Simulation summary

binary-encounter-Bethe (BEB) theory on Hartree-Fock orbitals with an ωB97M-V threshold run on gaseous Mo(CO)(CNMe), name: carbonyl(methyl isocyanide)molybdenum (remark: not checked against measurements; Hartree-Fock's electronic state may differ from DFT's; a ground state's spin is unsure) finished: Maxwellian electron-impact ionization rate coefficient at Te = 2 eV = 1.5e-15 m³/s, Maxwellian electron-impact ionization rate coefficient at Te = 3 eV = 7.1e-15 m³/s, Maxwellian electron-impact ionization rate coefficient at Te = 5 eV = 3.1e-14 m³/s, Maxwellian electron-impact ionization rate coefficient at Te = 10 eV = 1.3e-13 m³/s
binary-encounter-Bethe (BEB) theory on Hartree-Fock orbitals with an ωB97M-V threshold run on gaseous IrOBr2, name: dibromooxoiridium (remark: not checked against measurements; its ionization threshold is unsure; Hartree-Fock's electronic state may differ from DFT's) finished: Maxwellian electron-impact ionization rate coefficient at Te = 2 eV = 2.5e-16 m³/s, Maxwellian electron-impact ionization rate coefficient at Te = 3 eV = 2.3e-15 m³/s, Maxwellian electron-impact ionization rate coefficient at Te = 5 eV = 1.6e-14 m³/s, Maxwellian electron-impact ionization rate coefficient at Te = 10 eV = 8.8e-14 m³/s
binary-encounter-Bethe (BEB) theory on Hartree-Fock orbitals with an ωB97M-V threshold run on gaseous SeOBr2, name: dibromooxoselenium (remark: not checked against measurements) finished: Maxwellian electron-impact ionization rate coefficient at Te = 2 eV = 2.4e-16 m³/s, Maxwellian electron-impact ionization rate coefficient at Te = 3 eV = 2.3e-15 m³/s, Maxwellian electron-impact ionization rate coefficient at Te = 5 eV = 1.6e-14 m³/s, Maxwellian electron-impact ionization rate coefficient at Te = 10 eV = 8.4e-14 m³/s
binary-encounter-Bethe (BEB) theory on Hartree-Fock orbitals with an ωB97M-V threshold run on gaseous WOS2, name: oxodisulfidotungsten (remark: not checked against measurements; Hartree-Fock's electronic state may differ from DFT's) finished: Maxwellian electron-impact ionization rate coefficient at Te = 2 eV = 4.4e-16 m³/s, Maxwellian electron-impact ionization rate coefficient at Te = 3 eV = 3.4e-15 m³/s, Maxwellian electron-impact ionization rate coefficient at Te = 5 eV = 2.1e-14 m³/s, Maxwellian electron-impact ionization rate coefficient at Te = 10 eV = 9.9e-14 m³/s
binary-encounter-Bethe (BEB) theory on Hartree-Fock orbitals with an ωB97M-V threshold run on gaseous GeH(SiH3), name: hydrido(silyl)germanium (remark: not checked against measurements) finished: Maxwellian electron-impact ionization rate coefficient at Te = 2 eV = 5.7e-16 m³/s, Maxwellian electron-impact ionization rate coefficient at Te = 3 eV = 3.7e-15 m³/s, Maxwellian electron-impact ionization rate coefficient at Te = 5 eV = 1.9e-14 m³/s, Maxwellian electron-impact ionization rate coefficient at Te = 10 eV = 8.3e-14 m³/s
binary-encounter-Bethe (BEB) theory on Hartree-Fock orbitals with an ωB97M-V threshold run on gaseous SiH2F2, name: difluorosilane (remark: not checked against measurements) finished: Maxwellian electron-impact ionization rate coefficient at Te = 2 eV = 2.5e-17 m³/s, Maxwellian electron-impact ionization rate coefficient at Te = 3 eV = 3.2e-16 m³/s, Maxwellian electron-impact ionization rate coefficient at Te = 5 eV = 3.2e-15 m³/s, Maxwellian electron-impact ionization rate coefficient at Te = 10 eV = 2.3e-14 m³/s
binary-encounter-Bethe (BEB) theory on Hartree-Fock orbitals with an ωB97M-V threshold run on gaseous SnH2Et, name: ethyldihydridotin (remark: not checked against measurements) finished: Maxwellian electron-impact ionization rate coefficient at Te = 2 eV = 5.9e-16 m³/s, Maxwellian electron-impact ionization rate coefficient at Te = 3 eV = 3.6e-15 m³/s, Maxwellian electron-impact ionization rate coefficient at Te = 5 eV = 1.9e-14 m³/s, Maxwellian electron-impact ionization rate coefficient at Te = 10 eV = 8.6e-14 m³/s
binary-encounter-Bethe (BEB) theory on Hartree-Fock orbitals with an ωB97M-V threshold run on gaseous GeMe3(NEtMe), name: (ethylmethylamino)trimethylgermane (remark: not checked against measurements) finished: Maxwellian electron-impact ionization rate coefficient at Te = 2 eV = 6.9e-16 m³/s, Maxwellian electron-impact ionization rate coefficient at Te = 3 eV = 4.7e-15 m³/s, Maxwellian electron-impact ionization rate coefficient at Te = 5 eV = 2.9e-14 m³/s, Maxwellian electron-impact ionization rate coefficient at Te = 10 eV = 1.5e-13 m³/s
binary-encounter-Bethe (BEB) theory on Hartree-Fock orbitals with an ωB97M-V threshold run on gaseous thd, name: the neutral radical of the 2,2,6,6-tetramethyl-3,5-heptanedionato ligand (remark: not checked against measurements) finished: Maxwellian electron-impact ionization rate coefficient at Te = 2 eV = 2.8e-16 m³/s, Maxwellian electron-impact ionization rate coefficient at Te = 3 eV = 3e-15 m³/s, Maxwellian electron-impact ionization rate coefficient at Te = 5 eV = 2.5e-14 m³/s, Maxwellian electron-impact ionization rate coefficient at Te = 10 eV = 1.6e-13 m³/s
binary-encounter-Bethe (BEB) theory on Hartree-Fock orbitals with an ωB97M-V threshold run on gaseous SiH2Ph, name: dihydrido(phenyl)silicon (remark: not checked against measurements) finished: Maxwellian electron-impact ionization rate coefficient at Te = 2 eV = 7.9e-16 m³/s, Maxwellian electron-impact ionization rate coefficient at Te = 3 eV = 4.8e-15 m³/s, Maxwellian electron-impact ionization rate coefficient at Te = 5 eV = 2.6e-14 m³/s, Maxwellian electron-impact ionization rate coefficient at Te = 10 eV = 1.2e-13 m³/s
binary-encounter-Bethe (BEB) theory on Hartree-Fock orbitals with an ωB97M-V threshold run on gaseous In(allyl), name: (allyl)indium (remark: not checked against measurements; a structure keeps a stray imaginary mode) finished: Maxwellian electron-impact ionization rate coefficient at Te = 2 eV = 1.2e-15 m³/s, Maxwellian electron-impact ionization rate coefficient at Te = 3 eV = 6.2e-15 m³/s, Maxwellian electron-impact ionization rate coefficient at Te = 5 eV = 2.7e-14 m³/s, Maxwellian electron-impact ionization rate coefficient at Te = 10 eV = 1.1e-13 m³/s
binary-encounter-Bethe (BEB) theory on Hartree-Fock orbitals with an ωB97M-V threshold run on gaseous CHBrI, name: bromoiodomethyl radical (remark: not checked against measurements) finished: Maxwellian electron-impact ionization rate coefficient at Te = 2 eV = 5.6e-16 m³/s, Maxwellian electron-impact ionization rate coefficient at Te = 3 eV = 3.8e-15 m³/s, Maxwellian electron-impact ionization rate coefficient at Te = 5 eV = 2.1e-14 m³/s, Maxwellian electron-impact ionization rate coefficient at Te = 10 eV = 9.5e-14 m³/s
binary-encounter-Bethe (BEB) theory on Hartree-Fock orbitals with an ωB97M-V threshold run on gaseous RhCp(C2H4)2, name: (cyclopentadienyl)bis(ethylene)rhodium (remark: not checked against measurements; Hartree-Fock's electronic state may differ from DFT's) finished: Maxwellian electron-impact ionization rate coefficient at Te = 2 eV = 1.2e-15 m³/s, Maxwellian electron-impact ionization rate coefficient at Te = 3 eV = 7.3e-15 m³/s, Maxwellian electron-impact ionization rate coefficient at Te = 5 eV = 4e-14 m³/s, Maxwellian electron-impact ionization rate coefficient at Te = 10 eV = 1.9e-13 m³/s
binary-encounter-Bethe (BEB) theory on Hartree-Fock orbitals with an ωB97M-V threshold run on gaseous Ni(PF3)2, name: bis(trifluorophosphine)nickel (remark: not checked against measurements; its ionization threshold is unsure; Hartree-Fock's electronic state may differ from DFT's) finished: Maxwellian electron-impact ionization rate coefficient at Te = 2 eV = 2e-16 m³/s, Maxwellian electron-impact ionization rate coefficient at Te = 3 eV = 1.4e-15 m³/s, Maxwellian electron-impact ionization rate coefficient at Te = 5 eV = 9.2e-15 m³/s, Maxwellian electron-impact ionization rate coefficient at Te = 10 eV = 5.8e-14 m³/s
binary-encounter-Bethe (BEB) theory on Hartree-Fock orbitals with an ωB97M-V threshold run on gaseous HfClBr, name: bromochlorohafnium (remark: not checked against measurements; Hartree-Fock's electronic state may differ from DFT's; spin-contaminated) finished: Maxwellian electron-impact ionization rate coefficient at Te = 2 eV = 6.4e-16 m³/s, Maxwellian electron-impact ionization rate coefficient at Te = 3 eV = 4.2e-15 m³/s, Maxwellian electron-impact ionization rate coefficient at Te = 5 eV = 2.3e-14 m³/s, Maxwellian electron-impact ionization rate coefficient at Te = 10 eV = 1e-13 m³/s
binary-encounter-Bethe (BEB) theory on Hartree-Fock orbitals with an ωB97M-V threshold run on gaseous Bi(NH2)2, name: diamidobismuth (remark: not checked against measurements) finished: Maxwellian electron-impact ionization rate coefficient at Te = 2 eV = 8.8e-16 m³/s, Maxwellian electron-impact ionization rate coefficient at Te = 3 eV = 4.5e-15 m³/s, Maxwellian electron-impact ionization rate coefficient at Te = 5 eV = 2.1e-14 m³/s, Maxwellian electron-impact ionization rate coefficient at Te = 10 eV = 8.5e-14 m³/s
binary-encounter-Bethe (BEB) theory on Hartree-Fock orbitals with an ωB97M-V threshold run on gaseous GeO2, name: germanium dioxide (remark: not checked against measurements) finished: Maxwellian electron-impact ionization rate coefficient at Te = 2 eV = 5.6e-17 m³/s, Maxwellian electron-impact ionization rate coefficient at Te = 3 eV = 6.4e-16 m³/s, Maxwellian electron-impact ionization rate coefficient at Te = 5 eV = 5.3e-15 m³/s, Maxwellian electron-impact ionization rate coefficient at Te = 10 eV = 3.3e-14 m³/s
binary-encounter-Bethe (BEB) theory on Hartree-Fock orbitals with an ωB97M-V threshold run on gaseous AsO2Br, name: bromodioxoarsenic (remark: not checked against measurements) finished: Maxwellian electron-impact ionization rate coefficient at Te = 2 eV = 8.6e-17 m³/s, Maxwellian electron-impact ionization rate coefficient at Te = 3 eV = 1e-15 m³/s, Maxwellian electron-impact ionization rate coefficient at Te = 5 eV = 8.4e-15 m³/s, Maxwellian electron-impact ionization rate coefficient at Te = 10 eV = 5.1e-14 m³/s
binary-encounter-Bethe (BEB) theory on Hartree-Fock orbitals with an ωB97M-V threshold run on gaseous RhCp2, name: bis(cyclopentadienyl)rhodium (remark: not checked against measurements; Hartree-Fock's electronic state may differ from DFT's) finished: Maxwellian electron-impact ionization rate coefficient at Te = 2 eV = 2.3e-15 m³/s, Maxwellian electron-impact ionization rate coefficient at Te = 3 eV = 1e-14 m³/s, Maxwellian electron-impact ionization rate coefficient at Te = 5 eV = 4.8e-14 m³/s, Maxwellian electron-impact ionization rate coefficient at Te = 10 eV = 2.1e-13 m³/s
binary-encounter-Bethe (BEB) theory on Hartree-Fock orbitals with an ωB97M-V threshold run on gaseous BMe(NMe2), name: (dimethylamido)(methyl)boron (remark: not checked against measurements) finished: Maxwellian electron-impact ionization rate coefficient at Te = 2 eV = 7e-16 m³/s, Maxwellian electron-impact ionization rate coefficient at Te = 3 eV = 3.7e-15 m³/s, Maxwellian electron-impact ionization rate coefficient at Te = 5 eV = 1.9e-14 m³/s, Maxwellian electron-impact ionization rate coefficient at Te = 10 eV = 8.9e-14 m³/s
binary-encounter-Bethe (BEB) theory on Hartree-Fock orbitals with an ωB97M-V threshold run on gaseous SiCl3(NSi2H6), name: trichloro(disilylamino)silane (remark: not checked against measurements) finished: Maxwellian electron-impact ionization rate coefficient at Te = 2 eV = 2.7e-16 m³/s, Maxwellian electron-impact ionization rate coefficient at Te = 3 eV = 2.9e-15 m³/s, Maxwellian electron-impact ionization rate coefficient at Te = 5 eV = 2.3e-14 m³/s, Maxwellian electron-impact ionization rate coefficient at Te = 10 eV = 1.3e-13 m³/s
binary-encounter-Bethe (BEB) theory on Hartree-Fock orbitals with an ωB97M-V threshold run on gaseous Cr(OH)2, name: dihydroxochromium (remark: not checked against measurements; Hartree-Fock's electronic state may differ from DFT's) finished: Maxwellian electron-impact ionization rate coefficient at Te = 2 eV = 1.3e-16 m³/s, Maxwellian electron-impact ionization rate coefficient at Te = 3 eV = 1.1e-15 m³/s, Maxwellian electron-impact ionization rate coefficient at Te = 5 eV = 7.6e-15 m³/s, Maxwellian electron-impact ionization rate coefficient at Te = 10 eV = 4.2e-14 m³/s
binary-encounter-Bethe (BEB) theory on Hartree-Fock orbitals with an ωB97M-V threshold run on gaseous ZnEt(OSiMe3), name: ethyl(trimethylsiloxo)zinc (remark: not checked against measurements) finished: Maxwellian electron-impact ionization rate coefficient at Te = 2 eV = 3.7e-16 m³/s, Maxwellian electron-impact ionization rate coefficient at Te = 3 eV = 3.3e-15 m³/s, Maxwellian electron-impact ionization rate coefficient at Te = 5 eV = 2.4e-14 m³/s, Maxwellian electron-impact ionization rate coefficient at Te = 10 eV = 1.4e-13 m³/s
binary-encounter-Bethe (BEB) theory on Hartree-Fock orbitals with an ωB97M-V threshold run on gaseous IrCp(OH2), name: aqua(cyclopentadienyl)iridium (remark: not checked against measurements; Hartree-Fock's electronic state may differ from DFT's; a ground state's spin is unsure) finished: Maxwellian electron-impact ionization rate coefficient at Te = 2 eV = 2.7e-15 m³/s, Maxwellian electron-impact ionization rate coefficient at Te = 3 eV = 1.2e-14 m³/s, Maxwellian electron-impact ionization rate coefficient at Te = 5 eV = 4.8e-14 m³/s, Maxwellian electron-impact ionization rate coefficient at Te = 10 eV = 1.8e-13 m³/s